Compound, Symmetry, System, Theory, Result
monoclinic Ga₁₂P₁₀Se₂S, "P2₁, No. 4", -, HSE, formation energy -0.56 eV per atom
tetragonal CdGe₂S₄, "I4̄, No. 82", -, DD-RSH-CAM with spin-orbit coupling, computed excess of the least direct gap over the band gap by DD-RSH-CAM 0.46 eV
orthorhombic Ti₄MoB₂, "Cmmm, No. 65", -, "a learned potential, harmonic, on a structure that the potential relaxed and DFT didn't", "lowest optical phonon at Γ (negative if imaginary) by a learned potential 114 cm⁻¹; highest phonon at Γ without the LO shift by a learned potential 723 cm⁻¹; lowest phonon among the waves that double the cell (negative if imaginary) by a learned potential -23 cm⁻¹; most imaginary phonon (negative, or 0 if there is none) by a learned potential -23 cm⁻¹; top of the phonon spectrum by a learned potential 726 cm⁻¹"
MoP2H, R-3m, -, HSE, computed least direct gap 1.16 eV
Zr3Tc2Zn, P-3m1, "wavelength: 633, thickness: 10", GGA-PBE, chroma C* 1; share of sunlight that a flat surface absorbs 40 %; transmittance of daylight through a film 10 nm thick 14 %; width of the hyperbolic range of photon energy 0.00 eV; contrast of the reflectance between polarisations at 633 nm 0 points; mean absorption of a small sphere in water from 400 to 700 nm 8.6 μm² per μm³
La5Ge3, P63/mcm, -, r²SCAN+rVV10, formation energy -0.82 eV per atom
hexagonal HfNiBi, "P6₃mc, No. 186", -, r²SCAN, volume 19.5 Å³ per atom
monoclinic PtSi₂P₂, "Cc, No. 9", -, r²SCAN+rVV10, formation energy -0.51 eV per atom